Calculated properties

La3ZnO (space group Cmcm) / r2SCAN+rVV10 / R at λ = 450 nm 62 % / R at λ = 550 nm 66 % / R at λ = 633 nm 67 % / R at λ = 650 nm 67 %
BaAu3As (space group #107) / r²SCAN / real permittivity ε′ at 633 nm 2.4 / Im(ε) at 633 nm 17
Hf2Fe3Ir (space group P63/mmc) / r²SCAN / ε2 at 3 eV excluding the intraband (Drude) term 17 / ε2 at 5 eV excluding the intraband (Drude) term 8.9
LaPd2Zn4 (space group #136) / r²SCAN / CIE L* 80 / color coordinate a* 1 / color parameter b* 3 / C* value in CIELAB color space 3
HfNi4Cu (space group #216) / r²SCAN / bulk elastic modulus 202 GPa
AuCr2HS4 (space group #187) / r²SCAN / mean atomic volume 17.6 A^3/atom
Ag3Zn (space group #139) / r²SCAN / smallest silver–silver separation d_min 2.85 Å / shortest Ag–Zn bond length 2.85 Å
YAg6Al2 (space group #123) / r²SCAN / free-carrier plasma energy without interband screening 5.45 eV / minimum unscreened ħω_p over polarizations 5.33 eV / lowest plasmon excitation energy 8.34 eV / quasi-static Q_LSPR (−ε1/ε2) at 633 nm 1.3 / solar-weighted absorptance of an optically thick sample 26 % / luminous transmittance of a 10 nm thick film 40 %